Calculated properties

Q: What does vdW-DF3-opt2 give for LaMg2Sr (space group P4/mmm)?
A: The elastic stiffness c33 is 43.00 GPa, the elastic stiffness c44 is 25.83 GPa and the Poisson's ratio ν_H in the Hill approximation is 0.237.

Q: What does PBEsol give for Sn3IrLa (space group I4mm)?
A: The elastic stiffness c33 is 138.5 GPa, the elastic stiffness c44 is 14.06 GPa, the direction-averaged ω_p is 3.245 eV, the ab-plane unscreened plasma frequency is 3.135 eV, the Drude ħω_p (c-axis component) is 3.456 eV and the ⟨ρλ⟩ (orientational average) is 26.17 10⁻¹⁶ Ω m².

Q: What does HSE06 give for CuPdSr2As2 (space group P-6m2)?
A: The elastic stiffness c33 is 92.72 GPa, the elastic stiffness c44 is 31.91 GPa, the Poisson's ratio ν_H in the Hill approximation is 0.262, the polycrystalline longitudinal sound velocity is 4.383 km/s, the polycrystalline transverse sound velocity is 2.489 km/s and the Debye characteristic temperature from elastic data is 288.9 K.

Task: estimate the PBEsol result for AuIr5 (space group P4/mmm).
Answer: elastic stiffness c33 454.3 GPa, elastic stiffness c44 153.2 GPa, Poisson's ratio ν_H in the Hill approximation 0.293, polycrystalline longitudinal sound velocity 4.933 km/s, polycrystalline transverse sound velocity 2.670 km/s and Debye characteristic temperature from elastic data 363.5 K

Task: estimate the PBEsol result for HfPdCuSi2 (space group I-4m2).
Answer: elastic stiffness c33 281.3 GPa, elastic stiffness c44 82.59 GPa, direction-averaged ω_p 4.515 eV, ab-plane unscreened plasma frequency 4.528 eV, Drude ħω_p (c-axis component) 4.490 eV and ⟨ρλ⟩ (orientational average) 15.82 10⁻¹⁶ Ω m²

Task: estimate the PBEsol result for NiRhLaP2 (space group I-4m2).
Answer: elastic stiffness c33 201.0 GPa, elastic stiffness c44 89.82 GPa, direction-averaged ω_p 3.888 eV, ab-plane unscreened plasma frequency 3.149 eV, Drude ħω_p (c-axis component) 5.052 eV and ⟨ρλ⟩ (orientational average) 13.13 10⁻¹⁶ Ω m²

Q: What does PBEsol give for Al4Ru5Mo (space group P4/mmm)?
A: The elastic stiffness c33 is 346.5 GPa, the elastic stiffness c44 is 137.9 GPa, the Poisson's ratio ν_H in the Hill approximation is 0.293, the polycrystalline longitudinal sound velocity is 6.596 km/s, the polycrystalline transverse sound velocity is 3.570 km/s and the Debye characteristic temperature from elastic data is 498.9 K.

Q: What does PBEsol give for Al2MgGeN4 (space group I-42m)?
A: The elastic stiffness c33 is 233.4 GPa, the elastic stiffness c44 is 154.6 GPa, the Poisson's ratio ν_H in the Hill approximation is 0.268, the polycrystalline longitudinal sound velocity is 8.965 km/s, the polycrystalline transverse sound velocity is 5.048 km/s and the Debye characteristic temperature from elastic data is 749.6 K.

Task: estimate the PBEsol result for PbNb2C (space group P63/mmc).
Answer: elastic stiffness c33 238.8 GPa, elastic stiffness c44 85.12 GPa, Poisson's ratio ν_H in the Hill approximation 0.287, polycrystalline longitudinal sound velocity 5.075 km/s, polycrystalline transverse sound velocity 2.772 km/s and Debye characteristic temperature from elastic data 364.2 K

Q: What does GFN1-xTB (tight binding) give for B3N2P (space group I-4m2)?
A: The elastic stiffness c33 is 535.2 GPa, the elastic stiffness c44 is 264.1 GPa, the Poisson's ratio ν_H in the Hill approximation is 0.173, the Vickers hardness H_V from an empirical formula is 34.92 GPa, the polycrystalline longitudinal sound velocity is 13.43 km/s and the polycrystalline transverse sound velocity is 8.442 km/s.

Q: What does vdW-DF3-opt1 give for AuHf5 (space group P4/mmm)?
A: The elastic stiffness c33 is 162.4 GPa, the elastic stiffness c44 is 76.99 GPa, the Poisson's ratio ν_H in the Hill approximation is 0.308, the polycrystalline longitudinal sound velocity is 3.642 km/s, the polycrystalline transverse sound velocity is 1.917 km/s and the Debye characteristic temperature from elastic data is 232.9 K.

Q: What does HSE06 give for Ti3N (space group P6322)?
A: The elastic stiffness c33 is 358.5 GPa, the elastic stiffness c44 is 79.35 GPa, the Poisson's ratio ν_H in the Hill approximation is 0.298, the polycrystalline longitudinal sound velocity is 7.803 km/s, the polycrystalline transverse sound velocity is 4.184 km/s and the Debye characteristic temperature from elastic data is 583.3 K.